1. SnSiO4 in Cmmm, neutral interstitial F, 24-atom cell, from the pure elements: DFT-HSE06 (remark: doubtful: it includes the strain energy of another functional's geometry) E_f 1.42 eV
2. SbAsP6 in R3: PET-OMat-S (machine-learned potential) E_form 0.10 eV atom⁻¹
3. GeHfO3 in R3m, (11-20) surface, 11.5 Å film: DFT-PBEsol surface energy γ 0.82 J m-2
4. Ag2InSe2S in Cc, (010) surface, 6.2 Å film: r2SCAN+D3(BJ)-ATM D(E) averaged from about 0.2 eV below to about 0.2 eV above EF 0.785 states/eV per atom
5. AgCrTiS4 in I212121: DFT-HSE06 (remark: doubtful) computed max. energy gap near EF 0.552 eV, computed energy gap between occupied and unoccupied states 0.552 eV, max. atomic spin moment ms 2.990 Bohr magnetons
6. HgP2 in Cm: DFT-HSE06 computed Eg 0.78 eV
7. V2MoSi in Ama2, (110) surface, 7.7 Å film: DFT-r2SCAN D(E) averaged from about 0.2 eV below to about 0.2 eV above EF 0.858 states/eV per atom
8. Rb2KTlBr4 in P2/m, Te incorporated on the Br sublattice (next to 2 K, 3 Rb and 1 Tl), 1 in 16: DFT-r2SCAN net spin magnetic moment per cell 1 Bohr magnetons, max. atomic spin moment ms 0.458 Bohr magnetons
9. TaB in Cmcm: BEEF-vdW (remark: doubtful) mean Fermi velocity ⟨vF⟩ 6.030 10⁵ m/s
10. Zn2Sn2P2BiSb in P1: PET-MAD-S 1.6 (machine-learned potential) shear modulus (VRH average) 29.14 GPa, Young's modulus (Voigt–Reuss–Hill average) 73.84 GPa, max. Γ phonon freq. (computed cell) 321.8 cm⁻¹, mixing enthalpy with respect to Cc ZnSnPSb and Cc ZnSnPBi 1.257 meV/atom, νH 0.267, longitudinal acoustic velocity (polycrystalline average) 3.979 km/s
11. LaCoIrGe2 in I-4m2: PET-OMat-S (machine-learned potential) E_form -0.68 eV atom⁻¹
12. NbGa in I41/amd, (001) surface, 4.9 Å film: PET-OMat-S (machine-learned potential) surface energy γ 1.46 J m-2
13. Sc2Ir3Rh3B4 in P2/m, Au substituting for Rh (site 1 of 3), 1 in 6: DFT-r2SCAN (remark: doubtful: it includes the strain energy of another functional's geometry) substitution energy E_sub 1.85 eV
14. RbCa2Cl5 in Immm, neutral Cl-site vacancy (3-fold site), 32-atom cell, from the pure elements: AM05 (remark: doubtful: it includes the strain energy of another functional's geometry) E_f 4.97 eV
15. Rb2Pt3S4 in Fmmm, (110) surface, 5.5 Å film: HISS+SOC E_vac − E_VBM 3.78 eV
16. TiIrAl5 in P4/mmm: r2SCAN+SOC D(E) averaged from about 0.4 eV below to about 0.4 eV above EF 0.396 states/eV per atom